DFT results

When irarsite (IrAsS) [P2_13, #198] (start: r²SCAN) is calculated with GW (G0W0 from r2SCAN), the computed E_gap is 2.2 eV. When KNaH2 [R-3m, #166] is calculated with HSE06, the computed E_gap is 4.5 eV.